DFT results

rock-salt BaTe (Fm-3m) (-2.4% uniaxial strain along [001]) was studied in GW (G₀W₀@PBE), where its calculated energy band gap equals 2.55 eV.
titanium mononitride was studied in GGA-PBEsol (remark: without LO-TO splitting), where its maximum zone-center phonon frequency (no LO-TO splitting) equals 536 cm-1.
Within GGA-PBE, CoAuIn2 (Cmmm) is found to have an atomic volume of 20.6 Å³/atom.
Within GGA-PBEsol, a 2D sheet of LiBiCl$_{4}$ is found to have a CBM depth below vacuum of 4.57 eV.